Calculated properties

## Ca<sub>3</sub>PCl<sub>3</sub> perovskite
DFT (LDA) results
heat of formation: -2.21 eV atom⁻¹

## Bi1 Ga2 Sn2(101) (I4/mmm, No. 139), 3.8-Å-thick slab
r²SCAN+rVV10 results
D(E) averaged from about 0.2 eV below to about 0.2 eV above E<sub>F</sub>: 0.570 states/eV per atom

## L12 Pt<sub>3</sub>In, Sn substituting for Pt, substituted fraction x = 1/24
DFT (r2SCAN) results
a: 4.030 angstrom
average nearest-neighbor distance at the 12-coordinate dopant site: 2.866 angstrom
per-atom volume change ΔV/V<sub>0</sub>: 1.157 %

## Co1 Ge1 Te1 (Pbca, No. 61), neutral Ge vacancy, calculated in a cell of 24 atoms
DFT (r2SCAN) results
average nearest-neighbor outward relaxation at the defect site: 0.056 angstrom
largest host-atom relaxation distance: 0.234 angstrom

## RhNi3 (Pm-3m), (111) surface, 8.2 Å film
DFT (LDA) results
spin polarization near the Fermi level: -41.02 %
largest local spin magnetic moment μ<sub>spin</sub>: 0.683 μ_B

## VSe2H (R3m)
optB88-vdW results
volume: 15.6 Å^3/atom

## Sn4Ge3 (P1), neutral Ge vacancy (site 5 of 6), 28-atom cell, Ge-rich
hybrid DFT (HSE06) results
remark: doubtful: it includes the strain energy of another functional's geometry
E<sub>f</sub>: 1.75 eV

## Bi2 Mg1 Zr6 (P31m, No. 157), neutral Bi vacancy, vs. pure elements, 27 atoms/cell
DFT-PBEsol results
E<sub>f</sub>: 3.44 eV